DFT results

| Formula | Symmetry | Functional | Average distance between Rb and its 13 nearest neighbours [Å] | Average distance between Cs and its 13 nearest neighbours [Å] |
|---|---|---|---|---|
| NbRbCs2Se3Te | Cm, monoclinic | r2SCAN | 4.103 | 4.117 |